First-principles data

r²SCAN gives MAX-phase Mn₂GaC a calculated band gap of 0.0 eV. GGA-PBEsol gives the (110) facet of tetragonal Nb₄N₃ a work function of 3.4 eV. the study of doping limits (r2SCAN, against HSE06's band edges) predicts that ordered ZnTe₀.₁₂₅Se₀.₈₇₅ (space group F-43m, No. 216) has a n-type doping limit below the conduction-band bottom of -0.19 eV, a p-type doping limit above the valence-band top of -0.33 eV and a lower doping limit of -0.33 eV. r²SCAN gives strontium stannate (SrSnO₃) (space group Cmcm, No. 63) a formation energy of -2.5 eV/atom.